formula; space group; theory; E_form [eV per atom]; experiment
antimony sesquioxide; C2/m, #12; r2SCAN+rVV10; -1.41; Sb2O3 (II, octahedral, Fd-3m): formation enthalpy -166.6 kcal/mol (298 K)
Ba6PdAu2; P21/c, #14; DFT (r2SCAN); -0.52; -
Ag3Pd3GaO8; C2/m, #12; DFT (r2SCAN); -0.64; -
LaNi2Sn; Pnma, #62; DFT (r2SCAN); -0.47; -
VW3P8; Cm, #8; DFT (r2SCAN); -0.46; -
CaY3Ag4; P4/mmm, #123; DFT (r2SCAN); -0.31; -
KTl2CdBr5; Cmc21; r2SCAN+rVV10; -1.15; -
SrPd2Sn4; Pnma, #62; DFT (r2SCAN); -0.54; -
Na3CrV2S6; C2/m, #12; DFT (r2SCAN); -1.30; -
BiFeO(AsO4); P-1, #2; r2SCAN+U; -1.54; -
Cr2Rh3Pt4; C2/m, #12; DFT (r2SCAN); -0.23; -
Mg3Pd2In4; C2/m, #12; DFT (r2SCAN); -0.35; -